DFT (LDA) run on HfPd2Ag [P4/mmm] (remark: doubtful: it includes the strain energy of another functional's geometry) finished: formation enthalpy = -0.6 eV atom⁻¹
DFT-PBEsol run on SrPd2Al [P6_3/mmc, #194] finished: lowest ω_opt(Γ) (< 0 if imaginary) = 46.02 cm⁻¹